Computed values

crystal	symmetry	system	method	calculated band gap [eV]
Sc₆Mn₃AlGa₂C₃	C2/m	-2.4% uniaxial strain along [100]	GGA-PBEsol	0.00
Ca₂CdO₃	Immm	on the lattice of Ca2MgO3	M08-SO	6.57